DFT results

Q: What does r²SCAN+rVV10 give for tetragonal (P42/nmc) ZrO2 co-doped with Gd on 6.25% and Ge on 3.12% of the cation sites, with compensating vacancies on 1.56% of the O sites (zero stress, one Zr29Gd2GeO63 special quasirandom structure (SQS))?
A: The effective coordination number of O is 3.3 and the mean bond distance of O to its bonded neighbours is 2.140 angstrom.

Q: What does r²SCAN+rVV10 give for polar orthorhombic (Pca21) ZrO2 with Y on 3.12% of the cation sites and Nb on 3.12% of the cation sites (stress-free, one quasi-random Zr30YNbO64 cell)?
A: The effective coordination number of O is 3.4 and the mean bond distance of O to its bonded neighbours is 2.143 angstrom.

Q: What does r²SCAN+rVV10 give for (Ca, Nb) co-doped monoclinic ZrO2 (P21/c) with 3.12% Ca and 6.25% Nb on the cation sites (zero stress, one Zr29Nb2CaO64 special quasirandom structure (SQS))?
A: The effective coordination number of O is 3.4 and the mean bond distance of O to its bonded neighbours is 2.136 angstrom.

Q: What does r²SCAN+rVV10 give for polar orthorhombic (Pca21) Hf0.5Zr0.5O2 with Er on 18.8% of the cation sites and compensating vacancies on 4.69% of the O sites (zero stress, one Hf13Zr13Er6O61 special quasirandom structure (SQS)) (remark: the polar phase is strongly distorted; a more distorted form of the stress-free polar phase is lower)?
A: The effective coordination number of O is 3.4 and the mean bond distance of O to its bonded neighbours is 2.150 angstrom.

Task: estimate the r²SCAN+rVV10 result for tetragonal (P42/nmc) ZrO2 with Lu on 3.12% of the cation sites and Ta on 3.12% of the cation sites (stress-free, one quasi-random Zr30LuTaO64 cell).
Answer: effective coordination number of O 3.3 and mean bond distance of O to its bonded neighbours 2.150 angstrom

Q: What does r²SCAN+rVV10 give for polar orthorhombic (Pca21) Hf0.5Zr0.5O2 with Ca on 3.12% of the cation sites and compensating vacancies on 1.56% of the O sites (polar-phase (111) in-plane lattice, ε∥ = +2%, this phase in its lowest-energy epitaxial orientation, single quasirandom Zr16Hf15CaO63 supercell)?
A: The effective coordination number of O is 3.3 and the mean bond distance of O to its bonded neighbours is 2.147 angstrom.

Task: estimate the r²SCAN+rVV10 result for antipolar o-Hf0.5Zr0.5O2 (Pbca) with 3.12% Mg cation substitution compensated by 1.56% vacancies on the O sublattice (polar-phase (111) in-plane lattice, ε∥ = 0%, this phase in its lowest-energy epitaxial orientation, single quasirandom Zr16Hf15MgO63 supercell).
Answer: effective coordination number of O 3.4 and mean bond distance of O to its bonded neighbours 2.139 angstrom

Task: estimate the r²SCAN+rVV10 result for polar orthorhombic (Pca21) Hf0.5Zr0.5O2 with Sc on 6.25% of the cation sites and compensating vacancies on 1.56% of the O sites (clamped to the polar phase's (111) plane at +1% biaxial strain, in its own lowest orientation, one quasi-random Hf15Zr15Sc2O63 cell).
Answer: effective coordination number of O 3.4 and mean bond distance of O to its bonded neighbours 2.140 angstrom

Task: estimate the r²SCAN+rVV10 result for Hf0.5Zr0.5O2:V,N (antipolar Pbca, V = 6.25% of cations, N = 3.12% of anions) (zero stress, one Hf15Zr15V2O62N2 special quasirandom structure (SQS)).
Answer: effective coordination number of O 3.4, mean bond distance of O to its bonded neighbours 2.132 angstrom, effective coordination number of N 1.0 and mean bond distance of N to its bonded neighbours 1.624 angstrom

Q: What does r²SCAN+rVV10 give for tetragonal (P42/nmc) HfO2 with Gd on 6.25% of the cation sites, Ti on 3.12% of the cation sites and compensating vacancies on 1.56% of the O sites (stress-free, one quasi-random Hf29Gd2TiO63 cell)?
A: The effective coordination number of O is 3.3 and the mean bond distance of O to its bonded neighbours is 2.135 angstrom.

Task: estimate the r²SCAN+rVV10 result for polar orthorhombic (Pca21) Hf0.5Zr0.5O2 with La on 18.8% of the cation sites and compensating vacancies on 4.69% of the O sites (stress-free, one quasi-random Hf13Zr13La6O61 cell) (remark: the polar phase is strongly distorted).
Answer: effective coordination number of O 3.2 and mean bond distance of O to its bonded neighbours 2.157 angstrom

Task: estimate the r²SCAN+rVV10 result for O-deficient, La-doped monoclinic Hf0.5Zr0.5O2 (P21/c), 6.25% of cation sites holding La and 1.56% of O sites empty for charge neutrality (polar-phase (111) in-plane lattice, ε∥ = +1%, this phase in its lowest-energy epitaxial orientation, single quasirandom Hf15Zr15La2O63 supercell).
Answer: effective coordination number of O 3.3 and mean bond distance of O to its bonded neighbours 2.129 angstrom

Q: What does r²SCAN+rVV10 give for monoclinic (P21/c) HfO2 with La on 6.25% of the cation sites and Nb on 6.25% of the cation sites (stress-free, one quasi-random Hf28La2Nb2O64 cell)?
A: The effective coordination number of O is 3.3 and the mean bond distance of O to its bonded neighbours is 2.129 angstrom.

Task: estimate the r²SCAN+rVV10 result for (Ba, Mo) co-doped monoclinic ZrO2 (P21/c) with 6.25% Ba and 6.25% Mo on the cation sites (zero stress, one Zr28Ba2Mo2O64 special quasirandom structure (SQS)) (remark: the monoclinic phase is strongly distorted).
Answer: effective coordination number of O 3.0 and mean bond distance of O to its bonded neighbours 2.104 angstrom

Task: estimate the r²SCAN+rVV10 result for wurtzite GaN co-doped with Be on 4.17% of cation sites and O on 4.17% of anion sites (zero stress, one Ga46Be2N46O2 special quasirandom structure (SQS)).
Answer: effective coordination number of O 3.7 and mean bond distance of O to its bonded neighbours 1.988 angstrom

Task: estimate the r²SCAN+rVV10 result for tetragonal (P42/nmc) ZrO2 co-doped with Y on 6.25% and Ga on 6.25% of the cation sites, with compensating vacancies on 3.12% of the O sites (zero stress, one Zr28Y2Ga2O62 special quasirandom structure (SQS)).
Answer: effective coordination number of O 3.3 and mean bond distance of O to its bonded neighbours 2.142 angstrom

Q: What does r²SCAN+rVV10 give for O-deficient, Bi-doped monoclinic Hf0.5Zr0.5O2 (P21/c), 18.8% of cation sites holding Bi and 4.69% of O sites empty for charge neutrality (zero stress, one Hf13Zr13Bi6O61 special quasirandom structure (SQS))?
A: The effective coordination number of O is 3.2 and the mean bond distance of O to its bonded neighbours is 2.145 angstrom.

Task: estimate the r²SCAN+rVV10 result for antipolar orthorhombic Pbca HfO2 with cation fractions of 12.5% gallium and 12.5% tantalum (zero stress, one Hf24Ga4Ta4O64 special quasirandom structure (SQS)).
Answer: effective coordination number of O 3.4 and mean bond distance of O to its bonded neighbours 2.105 angstrom

Task: estimate the r²SCAN+rVV10 result for Hf0.5Zr0.5O2:Ce (6.25 cat%) in the monoclinic P21/c phase (polar-phase (001) in-plane lattice, ε∥ = 0%, this phase in its lowest-energy epitaxial orientation, single quasirandom Hf15Zr15Ce2O64 supercell).
Answer: effective coordination number of O 3.4 and mean bond distance of O to its bonded neighbours 2.141 angstrom

Q: What does r²SCAN+rVV10 give for polar orthorhombic (Pca21) HfO2 with Y on 6.25% of the cation sites, Ti on 3.12% of the cation sites and compensating vacancies on 1.56% of the O sites (stress-free, one quasi-random Hf29Y2TiO63 cell)?
A: The effective coordination number of O is 3.4 and the mean bond distance of O to its bonded neighbours is 2.128 angstrom.

Q: What does r²SCAN+rVV10 give for polar o-Hf0.5Zr0.5O2 co-doped with cation-site Sc (6.25%) and anion-site F (3.12%) (zero stress, one Hf15Zr15Sc2O62F2 special quasirandom structure (SQS))?
A: The effective coordination number of O is 3.4, the mean bond distance of O to its bonded neighbours is 2.135 angstrom, the effective coordination number of F is 2.9 and the mean bond distance of F to its bonded neighbours is 2.211 angstrom.

Task: estimate the r²SCAN+rVV10 result for tetragonal (P42/nmc) Hf0.5Zr0.5O2 with Be on 3.12% of the cation sites and compensating vacancies on 1.56% of the O sites (clamped to the polar phase's (111) plane at -2% biaxial strain, in its own lowest orientation, one quasi-random Zr16Hf15BeO63 cell) (remark: the tetragonal cell is distorted, and is tetragonal only on average).
Answer: effective coordination number of O 3.2 and mean bond distance of O to its bonded neighbours 2.107 angstrom

Task: estimate the r²SCAN+rVV10 result for lanthanum- and gadolinium-doped Pca2_1 ZrO2 with the two dopants on 3.12% and 3.12% of the cation sites respectively and 1.56% of the O sites vacant for charge compensation (zero stress, one Zr30LaGdO63 special quasirandom structure (SQS)).
Answer: effective coordination number of O 3.3 and mean bond distance of O to its bonded neighbours 2.149 angstrom

Q: What does r²SCAN+rVV10 give for P21/c monoclinic Hf0.5Zr0.5O2 with cation-site Y (6.25%) and anion-site F (3.12%) (zero stress, one Hf15Zr15Y2O62F2 special quasirandom structure (SQS))?
A: The effective coordination number of O is 3.4, the mean bond distance of O to its bonded neighbours is 2.139 angstrom, the effective coordination number of F is 2.9 and the mean bond distance of F to its bonded neighbours is 2.208 angstrom.

Q: What does r²SCAN+rVV10 give for P21/c-phase ZrO2 with 12.5% of cation sites Gd, 6.25% of cation sites Si and 3.12% of O sites vacant to compensate charge (zero stress, one Zr26Gd4Si2O62 special quasirandom structure (SQS))?
A: The effective coordination number of O is 3.0 and the mean bond distance of O to its bonded neighbours is 2.081 angstrom.

Task: estimate the r²SCAN+rVV10 result for Hf0.5Zr0.5O2 in the antipolar Pbca phase with Nb substituting on 12.5% of cation sites and cation vacancies on 3.12% of cation sites compensating the charge (zero stress, one Zr14Hf13Nb4O64 special quasirandom structure (SQS)).
Answer: effective coordination number of O 3.3 and mean bond distance of O to its bonded neighbours 2.118 angstrom

Q: What does r²SCAN+rVV10 give for antipolar orthorhombic Pbca ZrO2 with cation fractions of 3.12% scandium and 3.12% tantalum (zero stress, one Zr30ScTaO64 special quasirandom structure (SQS))?
A: The effective coordination number of O is 3.4 and the mean bond distance of O to its bonded neighbours is 2.143 angstrom.

Task: estimate the r²SCAN+rVV10 result for monoclinic (P21/c) Hf0.5Zr0.5O2 with Si on 6.25% of the cation sites (clamped to the polar phase's (001) plane at +2% biaxial strain, in its own lowest orientation, one quasi-random Hf15Zr15Si2O64 cell).
Answer: effective coordination number of O 3.1 and mean bond distance of O to its bonded neighbours 2.079 angstrom

Q: What does r²SCAN+rVV10 give for wurtzite Ga0.75Sc0.25N with O on 6.25% of the anion sites and compensating vacancies on 2.08% of the cation sites (stress-free, one quasi-random Ga35Sc12N45O3 cell)?
A: The effective coordination number of O is 3.0 and the mean bond distance of O to its bonded neighbours is 1.935 angstrom.

Q: What does r²SCAN+rVV10 give for polar orthorhombic (Pca21) Hf0.5Zr0.5O2 with Ti on 6.25% of the cation sites (clamped to the polar phase's (001) plane at 0% biaxial strain, in its own lowest orientation, one quasi-random Hf15Zr15Ti2O64 cell)?
A: The effective coordination number of O is 3.4 and the mean bond distance of O to its bonded neighbours is 2.126 angstrom.

Task: estimate the r²SCAN+rVV10 result for Hf0.5Zr0.5O2:Ga,F (antipolar Pbca, Ga = 3.12% of cations, F = 1.56% of anions) (zero stress, one Zr16Hf15GaO63F special quasirandom structure (SQS)).
Answer: effective coordination number of O 3.5, mean bond distance of O to its bonded neighbours 2.136 angstrom, effective coordination number of F 2.6 and mean bond distance of F to its bonded neighbours 2.197 angstrom

Task: estimate the r²SCAN+rVV10 result for (Gd, Ta) co-doped monoclinic ZrO2 (P21/c) with 3.12% Gd and 3.12% Ta on the cation sites (zero stress, one Zr30GdTaO64 special quasirandom structure (SQS)).
Answer: effective coordination number of O 3.4 and mean bond distance of O to its bonded neighbours 2.142 angstrom